First-principles data

## W(110), with half a layer of O in threefold hollows (2×1) versus methylated amorphous SiO2 (a model of SiOCH), with 2.8 Si-CH3 and 1.4 OH per nm², initial uptake of bis(ethylcyclopentadienyl)ruthenium with no inhibitor, precursor at 10 Pa
transition-state theory on optB88-vdW//r²SCAN+rVV10 (no better than guessing on published processes) results
remark: r2SCAN+rVV10 missed its lab check on sticking probabilities; first steps on ideal surfaces, not a film's selectivity; one patch of a glass that a learned potential made; the limits are for a further step that takes 1 s or no time; the slab may have a lower form; this approach missed its lab check on selectivity; uptake on O-covered W may be too high; uptake on SiOCH may be too high
lower limit of log10 of the uptake rate on O-covered W over that on SiOCH (150 °C): 14.3
lower limit of log10 of the uptake rate on O-covered W over that on SiOCH (350 °C): 11.1
upper limit of log10 of the uptake rate on O-covered W over that on SiOCH (150 °C): 17.9
upper limit of log10 of the uptake rate on O-covered W over that on SiOCH (350 °C): 12.1